Compound & Space group & Theory & Result \\
\hline
K$_{2}$MgCdSb$_{2}$ & #115 & r²SCAN+rVV10 & atomic volume 31.3 Å³ per atom \\
La$_{2}$Pt$_{4}$In$_{5}$ & #69 & DFT (r2SCAN) & atomic volume 22.8 Å³ per atom \\
Rb$_{2}$CaCu$_{3}$F$_{12}$ & #12 & DFT (r2SCAN) & formation enthalpy -2.49 eV/atom \\
SnIr$_{2}$Te$_{6}$ & #12 & r²SCAN+rVV10 & real part of the dielectric constant at a wavelength of 633 nm 9.9; optical dielectric constant (imaginary part, 633 nm) 17 \\
Li3PuAs2 & P-3m1 & DFT (r2SCAN) & theoretical energy gap for the semiconducting spin direction 1.47 eV \\
La$_{2}$Pd$_{3}$CuZn$_{4}$ & #115 & DFT (r2SCAN) & imaginary part of the interband dielectric function at 0.5 eV 77; imaginary part of the interband dielectric function at 0.75 eV 54; imaginary part of the interband dielectric function at 1 eV 41; imaginary part of the interband dielectric function at 1.25 eV 26; imaginary part of the interband dielectric function at 1.5 eV 16; imaginary part of the interband dielectric function at 2 eV 14 \\
Cs$_{2}$ZrSb$_{2}$ & #72 & r²SCAN+rVV10 & shortest Zr–Sb bond length 2.82 angstrom; shortest Cs–Sb bond length 3.86 angstrom \\
CsSe$_{2}$ & #15 & r²SCAN+rVV10 & DOS at the Fermi level 0.057 per eV per atom \\